Calculated properties

At the r2SCAN level, Zn on Ta's site in Ta3N5 (Cmcm) (on the 8f site with 6 N neighbours at a mean 2.09 Å) (remark: this charge state isn't settled) shows an on-site magnetic moment of Zn in the 0 charge state, integrated over the PAW sphere of 0.00 Bohr magnetons.